Simulation summary

When MgCdZn2Te3S (Cm) is calculated with PBEsol+D3(BJ) (remark: doubtful: it includes the strain energy of another functional's geometry), the energy of mixing from MgCdZn2S4 and MgCdZn2Te4 in the Cm structure is 34.38 meV/atom.